Calculated properties

Within r²SCAN+rVV10, the (001) facet of Ca2HN2O2Y3 in I4/mmm is found to have an E_surf of 0.88 J/m2.

The (100) facet of CaCu4La in C2/m was studied in r2SCAN, where its E_surf equals 0.80 J/m2.